| Crystal | Symmetry | System | Functional | Mean lattice thermal conductivity at 300 K by the Boltzmann equation in a learned potential [W/(m K)] | Lattice thermal conductivity in its best direction at 300 K by the Boltzmann equation in a learned potential [W/(m K)] | Lattice thermal conductivity in its worst direction at 300 K by the Boltzmann equation in a learned potential [W/(m K)] | Ratio of the best direction's lattice thermal conductivity to the worst's at 300 K by the Boltzmann equation in a learned potential | Mean lattice thermal conductivity with one isotope of each element at 300 K by the Boltzmann equation in a learned potential [W/(m K)] | Mean width of the phonons, as a share of their frequency, at 300 K by the Boltzmann equation in a learned potential [%] |
|---|---|---|---|---|---|---|---|---|---|
| trigonal La2O2Se (lanthanum oxyselenide) | P-3m1, trigonal | temperature: 300, grain: 50 | Boltzmann equation in PET-MAD, on a structure that the potential relaxed and DFT didn't | 8.26 | 8.76 | 7.27 | 1.21 | 8.40 | 1.82 |